DFT results

At the r2SCAN level, ScPt2Al (space group Fm-3m) shows a shear modulus of 15 GPa and a Young's modulus of 44 GPa.

According to r2SCAN+rVV10, Ca2Sb (space group I4/mmm) has a shear modulus of 30 GPa and a Young's modulus of 72 GPa.

At the r2SCAN level, MgTaNb2 (space group Cmme) shows a shear modulus of 35 GPa and a Young's modulus of 95 GPa.

At the r2SCAN+U+rVV10 level, CaNi2O5 (space group P-1) shows a shear modulus of 57 GPa and a Young's modulus of 150 GPa.

According to r2SCAN, Sr4As2Se (space group I-42d) has a shear modulus of 25 GPa and a Young's modulus of 61 GPa.

At the r2SCAN level, Gd4Ti3O12 (space group P21/c) shows a shear modulus of 78 GPa and a Young's modulus of 200 GPa.

At the r2SCAN level, LuNiAg (space group Cmcm) shows a shear modulus of 35 GPa and a Young's modulus of 93 GPa.

At the r2SCAN level, LaCuSe2 (space group P21/c) shows a shear modulus of 33 GPa and a Young's modulus of 85 GPa.

According to r2SCAN+rVV10, vacancy-ordered double perovskite Cs2HfI6 has a shear modulus of 8 GPa and a Young's modulus of 20 GPa.

According to r2SCAN, CoAl3O6 (space group Ia-3) has a shear modulus of 139 GPa and a Young's modulus of 351 GPa.

According to r2SCAN, CsMg3PTe2 (space group P42/mmc) has a shear modulus of 8 GPa and a Young's modulus of 23 GPa.

According to PBEsol, LaZr2N3 (space group Immm) has a shear modulus of 99 GPa and a Young's modulus of 252 GPa.

According to r2SCAN, Mg15TeSe2S12 (space group Imm2) has a shear modulus of 53 GPa and a Young's modulus of 128 GPa.

At the r2SCAN level, Sr2ZrTaO6 (space group P21/c) shows a shear modulus of 77 GPa and a Young's modulus of 202 GPa.

At the r2SCAN level, ThMo4Ge2 (space group Pnnm) shows a shear modulus of 76 GPa and a Young's modulus of 199 GPa.

At the r2SCAN level, NaRhS2 (space group R-3m) shows a shear modulus of 40 GPa and a Young's modulus of 102 GPa.

According to r2SCAN+U, InCrO3 (space group Pnma) has a shear modulus of 99 GPa and a Young's modulus of 257 GPa.

According to r2SCAN, Fe5Ni7 (space group C2/m) has a shear modulus of 80 GPa and a Young's modulus of 211 GPa.

At the r2SCAN level, PrCuAl3 (space group I4mm) shows a shear modulus of 59 GPa and a Young's modulus of 145 GPa.

According to r2SCAN, Nb4C3 (space group Cmmm) has a shear modulus of 153 GPa and a Young's modulus of 384 GPa.

At the r2SCAN+U level, V7(BO3)8 (space group R-3) shows a shear modulus of 93 GPa and a Young's modulus of 232 GPa.

According to LDA, orthorhombic SnWO4 has a shear modulus of 42 GPa and a Young's modulus of 109 GPa.

At the r2SCAN level, Ta5PtZn2 (space group P-4m2) shows a shear modulus of 91 GPa and a Young's modulus of 238 GPa.

At the r2SCAN level, YThFeCo3Al2 (space group Pmma) shows a shear modulus of 37 GPa and a Young's modulus of 97 GPa.